First-principles data

crystal  system  functional  result
gaseous V(OH)3⁻  quartet, anion of: trihydroxovanadium  ωB97X-D3(BJ)  Hirshfeld charge q(V) 0.13 e; Hirshfeld charge per hydroxo ligand -0.38 e; Hirshfeld spin population on the V atom 2.82; spin population on each coordinated hydroxide from Hirshfeld analysis 0.06
an isolated pair of neutral Al and Ni atoms  lowest electronic state found, spin-unrestricted  scalar-relativistic r2SCAN  number of excess majority-spin electrons at a distance of 1.2 Å 1; number of excess majority-spin electrons at a distance of 1.3 Å 1; number of excess majority-spin electrons at a distance of 1.4 Å 1; number of excess majority-spin electrons at a distance of 1.5 Å 1; number of excess majority-spin electrons at a distance of 1.6 Å 1; number of excess majority-spin electrons at a distance of 1.8 Å 1